Calculated properties

When Si-for-Al substitution at the Σ3 (112)[1-10] STGB of L1_2 Al$_{3}$Sc (substitutional at the most open Al site, one solute per 1.64 nm²) is calculated with r2SCAN (remark: not checked against measurements), the segregation energy from a substitutional site in bulk Al3Sc (negative if bound) is -0.15 eV.